Simulation summary

| Crystal | Symmetry | Case | Functional | Result |
|---|---|---|---|---|
| Mg₂₀Sb₁₃ | No. 2 | - | r2SCAN+rVV10 | elongation of the equilibrium crystal shape 1.01; equilibrium morphology flatness 1.06; Wulff area ratio A_{hkl}/A_total for the dominant form 24 %; weighted surface energy of the Wulff shape 0.49 J/m^2; formation energy ΔEf for a 5 nm crystallite -0.299 eV atom⁻¹; sphericity (Wulff construction) 0.88 |
| Cs4Mg3H10 | I4/mmm | - | r2SCAN+rVV10 | shear modulus μ 18 GPa; Young's modulus 45 GPa |
| ZrIn₂₆ | No. 139 | - | PBEsol | volume per atom 24.9 Å³ per atom |
| CsPdSe | No. 12 | - | r2SCAN | mass per unit volume 5.45 g/cm³; formation energy ΔEcp relative to the most competing phases 32 meV per atom; cohesive energy per atom 3.29 eV atom⁻¹; DOS at EF 0.24 per eV per atom |
| As₂S₉ | No. 155 | - | r2SCAN+rVV10 | hole effective mass in the lightest direction 1.83 m_e; mh* along the heaviest direction 6.73 m_e; magnitude of the exchange splitting of the valence band edge 0.00 eV; vertical energy spacing from the valence band edge to the next band below 0.46 eV |
| Sc₆Nb₂C₇ | No. 225 | - | r2SCANh | mass per unit volume 4.65 g/cm³; formation energy ΔEcp relative to the most competing phases 48 meV per atom |
| Cs₃Al₂H₃F₆ | No. 194 | - | r2SCAN+rVV10 | mass per unit volume 3.75 g/cm³; cohesive energy per atom 4.09 eV atom⁻¹ |
| NaSr₄GeSe₄ | No. 81 | without spin polarization | r2SCAN | mass per unit volume 4.20 g/cm³; cohesive energy per atom 4.12 eV atom⁻¹ |